DFT-r2SCAN predicts that VFeIrPt (space group Pmmm) (remark: doubtful) has a polycrystalline Poisson's ratio ν (Hill average) of 0.258, an aggregate compressional wave velocity VP of 5.313 km s⁻¹, a vt (polycrystal) of 3.036 km s⁻¹ and a θD from the mean sound velocity of 419.2 K.

SevenNet-0 (machine-learned potential) gives K2TaRuO6 (space group Fm-3m) (remark: not the ground state) a formation enthalpy of -1.95 eV per atom.

DFT (LDA) predicts that In2CoNiSb2 (space group R3m) (remark: doubtful: it includes the strain energy of another functional's geometry) has a formation enthalpy of -0.16 eV per atom.

DFT-HSE06 predicts that Ba2LaNbO6 (space group C2/m) (+2% uniaxial strain along [010]) has a calculated VBM–CBM gap of 4.56 eV.

DFT-r2SCAN predicts that wurtzite CdS (space group P63mc) (-0.5% uniaxial strain along [1-100]) has an energy difference ΔE with respect to the unstrained lattice of 0.130 meV/atom and a uniaxial stress σ (positive in tension) of -0.234 GPa.

DFT-r2SCAN gives Ru3IrGeSi3 (space group R3) (remark: without LO-TO splitting) a highest optical phonon frequency at Γ of 433 1/cm.

DFT-PBEsol predicts that Ca3LaFe4C4 (space group I4mm) (-1.5% biaxial strain in the (100) plane, other dimensions held) has a density of states within about 0.4 eV of the Fermi energy of 0.789 states/eV per atom, an energy difference ΔE with respect to the unstrained lattice of 4.021 meV/atom and an average of the two in-plane principal stresses (tension taken as positive) of -2.718 GPa.

MEAM (force field) predicts that NiCu2 (space group P-3m1) (+0.75% uniaxial strain along [11-20]) has a wavenumber of the lowest-lying optical phonon at the Brillouin zone centre (negative if imaginary) of 101.3 1/cm.